Computed values

α-cristobalite SiO2(101) with 4.9 NH2 per nm², band of the antisymmetric N-H stretch of weakly hydrogen-bonded NH2 bonded to Hf and Si (one mode per cell) at the reacting site after the step N-H* + HfCl4 → N-HfCl3* + HCl, 1.6 nm² cell
functional: DFT-PBEsol
remark: not checked against measurements; one of several forms of this termination; the product may have lower forms
IIR per cell (E ⊥ surface): 8.5 km/mol